Computed values

At the r2SCAN+SOC level, Pt2Cu5Ni [I4/mmm] (-1% biaxial strain in the (100) plane) shows a volume of 12.2 Å³/atom.
At the DFT (r2SCAN) level, ordered Sn0.5Ge0.5 [P6_3mc] (uniaxial [0001] strain of -1%) shows a lattice constant a of 4.324 Å, a lattice constant c of 7.047 Å, a density of 5.568 g/cm³, a mean distance to the nearest neighbour of 2.646 Å, a shortest distance from Ge to its first shell of neighbours of 2.646 Å and a longest distance from Ge to its first shell of neighbours of 2.648 Å.